First-principles data

r²SCAN predicts that polar orthorhombic (Pca21) Hf0.75Zr0.25O2 with uncompensated vacancies on 1.56% of the O sites (stress-free, one quasi-random Hf24Zr8O63 cell, uniform polarization reversal with oxygen crossing the cation planes, through Pbcm) (remark: not checked against measurements) has an energy barrier to polarisation reversal, ΔEb of 164.8 meV per formula unit, a relative energy of the reversed state (initial state = 0, dopants not redistributed) of 2.0 meV per formula unit and a switched charge density along c divided by two (Ps) of 68.4 μC/cm².

LDA predicts that In/Ta co-substituted Pca2₁ HfO2 (In on 12.5% of cation sites, Ta on 12.5% of cation sites) (unstressed, one Hf24In4Ta4O64 SQS, uniform polarization inversion, SA-type oxygen displacement across the cation planes, Pbcm structure on the path) (remark: not checked against measurements) has an energy barrier to polarisation reversal, ΔEb of 152.7 meV per formula unit, a relative energy of the reversed state (initial state = 0, dopants not redistributed) of 1.8 meV per formula unit and a switched charge density along c divided by two (Ps) of 68.1 μC/cm².

GGA-PBEsol predicts that scandium-doped ZrO2 in the polar Pca2_1 phase, Sc on 6.25% of cation sites with compensating V_O on 1.56% of O sites ((001) film, equibiaxial strain +3%, one SQS realization (Zr30Sc2O63), lowest unconstrained path found for polarization switching in 32 f.u.) (remark: not checked against measurements; the path passes a structure below both polar states; its saddle is one of uniform reversal) has an energy barrier to polarisation reversal, ΔEb of 5.2 meV per formula unit.

GGA-PBEsol predicts that polar orthorhombic ZrO2 with Si substituting for 6.25% of the cations ((111) film, equibiaxial strain 0%, one SQS realization (Zr30Si2O64), lowest unconstrained path found for polarization switching in 32 f.u.) (remark: not checked against measurements; the path passes a structure below both polar states) has an energy barrier to polarisation reversal, ΔEb of 7.5 meV per formula unit.

r²SCAN+rVV10 predicts that Y-substituted wurtzite GaN (33.3% cation-site substitution) (zero stress, single Ga32Y16N48 SQS, lowest-energy unconstrained switching path found, 48 f.u. reversed) (remark: not checked against measurements) has an energy barrier to polarisation reversal, ΔEb of 52.6 meV per formula unit.

r²SCAN predicts that calcium-doped Hf0.5Zr0.5O2 in the polar Pca2_1 phase, Ca on 3.12% of cation sites with compensating V_O on 1.56% of O sites ((111) film, +1% biaxial strain, Zr16Hf15CaO63 SQS cell, homogeneous polarization switching with polar and spacer layers interchanged) (remark: not checked against measurements) has an energy barrier to polarisation reversal, ΔEb of 48.7 meV per formula unit, a relative energy of the reversed state (initial state = 0, dopants not redistributed) of 12.7 meV per formula unit and a switched charge density along c divided by two (Ps) of 45.7 μC/cm².

LDA predicts that calcium-doped ZrO2 in the polar Pca2_1 phase, Ca on 3.12% of cation sites with compensating V_O on 1.56% of O sites ((001) film, equibiaxial strain -1%, one SQS realization (Zr31CaO63), lowest unconstrained path found for polarization switching in 32 f.u.) (remark: not checked against measurements) has an energy barrier to polarisation reversal, ΔEb of 19.5 meV per formula unit.

HSE06 on r²SCAN+rVV10 geometries gives polar orthorhombic (Pca21) HfO2 with Mg on 3.12% of the cation sites and compensating vacancies on 1.56% of the O sites (stress-free, one quasi-random Hf31MgO63 cell, lowest unconstrained path found for polarization reversal in 32 formula units) (remark: not checked against measurements) an energy barrier to polarisation reversal, ΔEb of 63.9 meV per formula unit.

GGA-PBEsol predicts that antimony-doped HfO2 in the polar Pca2_1 phase, Sb on 18.8% of cation sites with compensating V_O on 4.69% of O sites (no applied stress, Hf26Sb6O61 quasirandom supercell (one configuration), homogeneous reversal via polar-spacer layer interchange) (remark: not checked against measurements; another path to the same state is lower) has an energy barrier to polarisation reversal, ΔEb of 50.8 meV per formula unit.

HSE06 on r²SCAN+rVV10 geometries gives the polar o-phase of Hf0.5Zr0.5O2 (Pca2_1) with Ge substituting 3.12% of the cations and 1.56% of the O sites left vacant without charge compensation (no applied stress, Zr16Hf15GeO63 quasirandom supercell (one configuration), homogeneous reversal via polar-spacer layer interchange) (remark: not checked against measurements; may be too low, as this method's own top may lie elsewhere; another path to the same state is lower) an energy barrier to polarisation reversal, ΔEb of 52.4 meV per formula unit.

r²SCAN gives Ce-substituted polar orthorhombic ZrO2 (6.25% of cation sites) with plane-by-plane dopant filling of adjacent cation planes normal to the Pca2_1 c axis (unclamped Zr30Ce2O64 supercell, homogeneous polarization inversion via centrosymmetric Pbcm, O shifting across the cation planes) (remark: not checked against measurements) an energy barrier to polarisation reversal, ΔEb of 140.0 meV per formula unit, a relative energy of the reversed state (initial state = 0, dopants not redistributed) of 0.0 meV per formula unit and a switched charge density along c divided by two (Ps) of 69.8 μC/cm².

HSE06 on r²SCAN+rVV10 geometries gives polar Pca2₁ HfO2 with cation-site Nb and anion-site N fractions of 3.12% and 1.56% respectively (zero stress, single Hf31NbO63N SQS, lowest-energy unconstrained switching path found, 32 f.u. reversed) (remark: not checked against measurements) an energy barrier to polarisation reversal, ΔEb of 70.5 meV per formula unit.